Calculations on atomic oxygen on an amorphous SiO2 surface with 4.1 OH groups per nm² (coverage 0.69 per nm²) with RPA+rSE@PBEsol//r2SCAN+rVV10 (remark: not checked against measurements; distant slab atoms move, so it may depend on the cell's size; one small patch, and a learned potential made the glass; the surface is metastable, as it has a lower form; a bond of the surface opens) yield an adsorption energy (negative if bound) of -1.77 eV.
With RPBE-D3//r2SCAN+rVV10, we obtain for CF4 adsorbate on dimerized Si0.5Ge0.5(100), 2×1 reconstruction, every dimer atom carrying exactly one H (coverage 0.82 per nm², intact) (remark: not checked against measurements; one random arrangement of the alloy) an adsorption energy (negative if bound) of -0.11 eV.
With rev-vdW-DF2//r2SCAN+rVV10, we obtain for clean p(2×2) Si(100) with tilted (buckled) surface dimers and adsorbed TaCl5 (coverage 0.85 per nm², intact) (remark: the same calculation in r2SCAN+rVV10 missed its lab check; partly dissociated, with a bond stretched by over 18%; at best metastable, as a reacted form is lower in r2SCAN+rVV10) an adsorption energy (negative if bound) of -2.02 eV.
Calculations on Hf(MeCp)2Me(OMe) adsorbed on β-Si3N4(0001) with 6.0 F and 6.0 NH per nm² (coverage 0.67 per nm², intact) with RPBE-D3//r2SCAN+rVV10 (remark: not checked against measurements) yield an adsorption energy (negative if bound) of -0.67 eV.
With rev-vdW-DF2//r2SCAN+rVV10, we obtain for SiMe3(NMe2) adsorbed on aminated monoclinic HfO2(001), with 3.8 bridging NH2 and 3.8 bridging OH per nm² (coverage 0.95 per nm², intact) (remark: not checked against measurements; the surface is metastable, as it has a lower form) an adsorption energy (negative if bound) of -0.60 eV.
With ωB97M-V//r2SCAN+rVV10, we obtain for Ta(NMe2)5 adsorbed on amorphous InGaZnO4 with 6.9 OH per nm² (coverage 0.86 per nm², intact) (remark: not checked against measurements; one small patch, and a learned potential made the glass; the surface is metastable, as it has a lower form; at best metastable, as a reacted form is lower in r2SCAN+rVV10) an adsorption energy (negative if bound) of -2.01 eV.
Calculations on AlI3 adsorbed on Al-terminated θ-CuAl2(001) precovered with 3.8 (Cp) per nm² (1.83 nm² cell) with optB88-vdW//rev-vdW-DF2 (remark: the same calculation in rev-vdW-DF2 missed its lab check on clean surfaces; the surface itself rearranges; the search may have missed a lower arrangement of the layer) yield an adsorption energy (negative if bound) of -1.56 eV.
Calculations on SiBrCl3 on the silicon-terminated (021) surface of C49-phase TiSi2 (lattice parameters a < c < b) with r2SCAN+rVV10//rev-vdW-DF2 (remark: the same calculation in rev-vdW-DF2 missed its lab check) yield an adsorption energy (negative if bound) of -0.39 eV and a formation energy (against HCl(g), SiH4(g), HBr(g) and H2(g)) of -3.66 eV.
Calculations on CH3 on CH2CHCH2/Rh(111) at a precoverage of 3.0 CH2CHCH2/nm² (1.01 nm² cell) with r2SCAN+rVV10//rev-vdW-DF2 (remark: the same calculation in rev-vdW-DF2 missed its lab check on clean surfaces; the slab's lower magnetic state isn't used) yield an adsorption energy (negative if bound) of -1.91 eV and a change in adsorption energy from the clean surface (positive if weaker) of 0.22 eV.
With RPBE//rev-vdW-DF2, we obtain for Ni(CO)4 on Al/Ni-terminated NiAl(110) with 6.4 preadsorbed CO per nm² (0.94 nm² cell) (remark: the same calculation in rev-vdW-DF2 missed its lab check on clean surfaces) an adsorption energy (negative if bound) of 0.29 eV.
Calculations on SiH4 adsorbed on Mo(110) with an Br precoverage of 3.6 nm⁻² (1.12 nm² cell) with rev-vdW-DF2 (remark: this method missed its lab check on clean surfaces; an adsorbed state may be short-lived; it may split as it lands) yield an adsorption energy (negative if bound) of -2.19 eV and a change in adsorption energy from the clean surface (positive if weaker) of 0.26 eV.
With rev-vdW-DF2//r2SCAN+rVV10, we obtain for Mo(NMe2)4 adsorbed on hydroxylated monoclinic ZrO2(-111), with 4.5 bridging OH per nm² (coverage 0.75 per nm², intact) (remark: not checked against measurements; at best metastable, as a reacted form is lower in r2SCAN+rVV10; a bond of the surface opens) an adsorption energy (negative if bound) of -1.17 eV.
Calculations on IrF4 on Al/Ir-terminated IrAl(110) with rev-vdW-DF2 (remark: this method missed its lab check) yield an adsorption energy (negative if bound) of -5.01 eV and a formation energy (against Ir(s), HF(g) and H2(g)) of -0.23 eV.
With RPBE//rev-vdW-DF2, we obtain for SiH3CH3 on the Si-terminated (111) surface of CoSi2 (remark: the same calculation in rev-vdW-DF2 missed its lab check) an adsorption energy (negative if bound) of 0.14 eV and a formation energy (against CH4(g), SiH4(g) and H2(g)) of 0.46 eV.
Calculations on SiCl4 adsorbed on chlorinated α-Al2O3(0001), with 5.1 terminal Cl and 5.1 bridging OH per nm² (coverage 0.73 per nm², intact) with rev-vdW-DF2//r2SCAN+rVV10 (remark: not checked against measurements) yield an adsorption energy (negative if bound) of -0.21 eV.
Calculations on 2-dimethylaminoethanol adsorbed on bare Cu(111) (coverage 1.14 per nm², intact) with vdW-DF2 (remark: the same calculation in r2SCAN+rVV10 missed its lab check) yield an adsorption energy (negative if bound) of -0.55 eV.
With r2SCAN+rVV10, we obtain for ZnEt2 adsorbed on bare hexagonal La2O3(0001) (coverage 0.83 per nm², intact) (remark: not checked against measurements) an adsorption energy (negative if bound) of -1.17 eV.
With rev-vdW-DF2, we obtain for C2H4 on Al/Rh-terminated RhAl(110) (remark: this method missed its lab check) an adsorption energy (negative if bound) of -1.10 eV and a formation energy (against CH4(g) and H2(g)) of 1.25 eV.
Calculations on HfCl4 over a complete fcc-hollow H adlayer on Ru(0001) (coverage 0.99 per nm², intact) with vdW-DF2 (remark: not checked against measurements) yield an adsorption energy (negative if bound) of -0.41 eV.
Calculations on AlMe3 adsorbed on fluorinated MgO(111), with 13.1 bridging F per nm² (coverage 1.09 per nm², intact) with r2SCAN+rVV10 (remark: not checked against measurements; counts from the monomer, though the vapour can be largely dimers) yield an adsorption energy (negative if bound) of -0.46 eV.
Calculations on HNMe2 adsorbed on TiN(111), with a full layer of O in the places of the next N (coverage 1.08 per nm², intact) with rev-vdW-DF2 (remark: not checked against measurements; an idealized termination; a bond of the surface opens) yield an adsorption energy (negative if bound) of -0.96 eV.
With rev-vdW-DF2, we obtain for SiI2 adsorbed on Si-terminated hexagonal MoSi2(10-11) (remark: this method missed its lab check; the surface itself rearranges) an adsorption energy (negative if bound) of -2.69 eV and a formation energy (against HI(g), SiH4(g) and H2(g)) of -2.78 eV.
With RPBE//rev-vdW-DF2, we obtain for surface-bound HN(CH3)2 on (001)-oriented, Mo/N-terminated beta-phase Mo2N (remark: the same calculation in rev-vdW-DF2 missed its lab check) an adsorption energy (negative if bound) of -0.55 eV and a formation energy (against CH4(g), NH3(g) and H2(g)) of 1.64 eV.
With r2SCAN+rVV10//rev-vdW-DF2, we obtain for O2 on acac-precovered Ir(111) (1.9 acac/nm²) (1.61 nm² cell, acac: acetylacetonate) (remark: the same calculation in rev-vdW-DF2 missed its lab check on clean surfaces; an adsorbed state may be short-lived) an adsorption energy (negative if bound) of -1.87 eV.